Al2PAs [P3m1], -0.8% uniaxial strain along [0001]; GFN1-xTB (tight binding); atomic volume: 21.3 Å³ per atom
SnZrS4 [P-4m2, no. 115]; PBEsol; atomic volume: 21.0 Å³ per atom